Q: What does EAM (force field) give for orthorhombic TiMo2 [Fmmm, No. 69] (-2% uniaxial strain parallel to [010])?
A: The energy relative to the unstrained cell is 5.251 meV/atom and the uniaxial stress, positive in tension is -5.168 GPa.

Task: estimate the PBEsol result for TiO2(B) ((010)-plane biaxial strain: +1.2%).
Answer: energy relative to the unstrained cell 3.206 meV/atom and mean in-plane stress, positive in tension 3.776 GPa

Q: What does rigid-ion Morse (force field) give for ZnAl2O4 spinel [Fd-3m] (+3% biaxial strain in the (001) plane, other dimensions held)?
A: The energy relative to the unstrained cell is 23.36 meV/atom and the mean in-plane stress, positive in tension is 12.43 GPa.

Q: What does rev-vdW-DF2 give for trigonal Sn5S3Se7 [P3m1, No. 156] ((0001)-plane biaxial strain: -3%)?
A: The energy relative to the unstrained cell is 18.42 meV/atom and the mean in-plane stress, positive in tension is -4.049 GPa.

Task: estimate the PBE result for trigonal Mg3SbBi [P3m1, No. 156] ((0001)-plane biaxial strain: -0.8%).
Answer: energy relative to the unstrained cell 0.552 meV/atom and mean in-plane stress, positive in tension -0.719 GPa

Task: estimate the PBE result for thortveitite-type Mg2As2O7 [C2/m, No. 12] ((001)-plane biaxial strain: +2%).
Answer: energy relative to the unstrained cell 3.920 meV/atom and mean in-plane stress, positive in tension 2.676 GPa

Task: estimate the SCAN result for cubic LaAlO3 [Pm-3m, No. 221] (+1.6% uniaxial strain parallel to [111]).
Answer: energy relative to the unstrained cell 3.342 meV/atom and uniaxial stress, positive in tension 6.117 GPa

Task: estimate the MACE-MPA-0 (machine-learned potential) result for hexagonal KCo2In9 [P6/mmm, No. 191] (biaxially strained by +3% in the (10-10) plane, cell otherwise fixed).
Answer: energy relative to the unstrained cell 11.78 meV/atom and mean in-plane stress, positive in tension 2.364 GPa

Task: estimate the PBEsol result for zinc-blende InSb [F-43m] (-1.2% uniaxial strain along [111]).
Answer: energy relative to the unstrained cell 0.946 meV/atom and uniaxial stress, positive in tension -0.757 GPa

Task: estimate the EAM (force field) result for cubic Fe7Ni [Im-3m, No. 229] (-1.5% uniaxial strain parallel to [110]).
Answer: energy relative to the unstrained cell 1.613 meV/atom and uniaxial stress, positive in tension -2.906 GPa

Task: estimate the PBE result for monoclinic Ga7AlP3As5 [Cm, No. 8] (+3% uniaxial strain parallel to [001]).
Answer: energy relative to the unstrained cell 6.839 meV/atom and uniaxial stress, positive in tension 3.286 GPa

Q: What does PBE give for tetragonal HfTiO4 [I-4m2, No. 119] ((100)-plane biaxial strain: -3%)?
A: The energy relative to the unstrained cell is 24.95 meV/atom and the mean in-plane stress, positive in tension is -10.79 GPa.

Q: What does PET-OMAD-S (machine-learned potential) give for tetragonal GeS2 [I-42d] (-0.5% biaxial strain in the (110) plane)?
A: The energy relative to the unstrained cell is 0.161 meV/atom and the mean in-plane stress, positive in tension is -0.226 GPa.

Task: estimate the MACE-MPA-0 (machine-learned potential) result for orthorhombic SnSiO4 [Cmmm, No. 65] (shear strain of +3% between the [010] and [100] directions).
Answer: energy relative to the unstrained cell 2.072 meV/atom and shear stress 2.158 GPa

Q: What does PBE give for monoclinic Si6Ge5Sn [Cm, No. 8] (shear strain of +1.5% between the [010] and [100] directions)?
A: The energy relative to the unstrained cell is 0.837 meV/atom and the shear stress is 0.679 GPa.

Task: estimate the PBEsol result for In3AuSn [Cm] (+1.2% biaxial strain in the (001) plane) (remark: doubtful).
Answer: energy relative to the unstrained cell 2.283 meV/atom

Q: What does PBE+D3(BJ) give for zinc-blende AlSb (-1.6% uniaxial strain parallel to [110])?
A: The energy relative to the unstrained cell is 1.884 meV/atom and the uniaxial stress, positive in tension is -1.291 GPa.

Task: estimate the PET-OMat-S (machine-learned potential) result for orthorhombic TiV2NbO8 [Cmm2, No. 35] (shear strain of +3.38% between the [001] and [100] directions).
Answer: energy relative to the unstrained cell 3.440 meV/atom and shear stress 3.042 GPa

Q: What does SevenNet-l3i5 (machine-learned potential) give for W2MoO9 [P-3m1] (+3% uniaxial strain along [0001], other dimensions held)?
A: The energy relative to the unstrained cell is 11.41 meV/atom and the uniaxial stress, positive in tension is 8.379 GPa.

Q: What does r2SCAN give for trigonal Cd4SSeTe2 [P3m1, No. 156] ((0001)-plane biaxial strain: -0.75%)?
A: The energy relative to the unstrained cell is 1.003 meV/atom and the mean in-plane stress, positive in tension is -0.578 GPa.

Q: What does MACE-MPA-0+D3(BJ) (machine-learned potential) give for orthorhombic HfZrTi2O8 [Pmm2, No. 25] (+3.6% uniaxial strain parallel to [001])?
A: The energy relative to the unstrained cell is 6.324 meV/atom and the uniaxial stress, positive in tension is 4.384 GPa.

Q: What does PET-OMAD-S (machine-learned potential) give for A15 Nb3Ga (-3% uniaxial strain parallel to [001])?
A: The energy relative to the unstrained cell is 9.519 meV/atom and the uniaxial stress, positive in tension is -6.385 GPa.

Q: What does PET-OMAD-S (machine-learned potential) give for tetragonal Hf3ZrO8 [P-42m, No. 111] ((001)-plane biaxial strain: -0.75%)?
A: The energy relative to the unstrained cell is 2.171 meV/atom and the mean in-plane stress, positive in tension is -4.300 GPa.

Q: What does rev-vdW-DF2 give for hexagonal MoSeTe [P-6m2, No. 187] ((0001)-plane biaxial strain: +2%)?
A: The energy relative to the unstrained cell is 9.524 meV/atom and the mean in-plane stress, positive in tension is 3.350 GPa.

Q: What does LDA give for cubic NaTaO3 ((001)-plane biaxial strain: +2%)?
A: The energy relative to the unstrained cell is 15.22 meV/atom and the mean in-plane stress, positive in tension is 9.951 GPa.

Task: estimate the r2SCAN result for Ba4Ta2O9 [P63/m] (-2.4% biaxial strain in the (0001) plane).
Answer: energy relative to the unstrained cell 9.847 meV/atom and mean in-plane stress, positive in tension -3.775 GPa

Task: estimate the rev-vdW-DF2 result for trigonal HfSSe [P3m1, No. 156] ((0001)-plane biaxial strain: +0.5%).
Answer: energy relative to the unstrained cell 0.579 meV/atom and mean in-plane stress, positive in tension 0.793 GPa

Task: estimate the PBE result for GeSi3O8 [C2/m] (+3% biaxial strain in the (100) plane, other dimensions held) (remark: doubtful).
Answer: energy relative to the unstrained cell 29.06 meV/atom

Task: estimate the PET-OMat-S (machine-learned potential) result for trigonal CdZnS2 [P3m1, No. 156] (uniaxially strained by -3.6% along [1-100], zero transverse strain).
Answer: energy relative to the unstrained cell 8.348 meV/atom and uniaxial stress, positive in tension -3.261 GPa

Q: What does MACE-MPA-0 (machine-learned potential) give for rock-salt LaN [Fm-3m] (+3% biaxial strain in the (001) plane)?
A: The energy relative to the unstrained cell is 18.32 meV/atom and the mean in-plane stress, positive in tension is 4.913 GPa.

Q: What does PET-OMat-S (machine-learned potential) give for hexagonal Co6ZrSiGe5 [P-6m2, No. 187] (+1.5% uniaxial strain parallel to [1-100])?
A: The energy relative to the unstrained cell is 2.139 meV/atom and the uniaxial stress, positive in tension is 3.529 GPa.

Q: What does PBE give for trigonal SiGe3 [P3m1, No. 156] ((0001)-plane biaxial strain: +3%)?
A: The energy relative to the unstrained cell is 19.79 meV/atom and the mean in-plane stress, positive in tension is 4.352 GPa.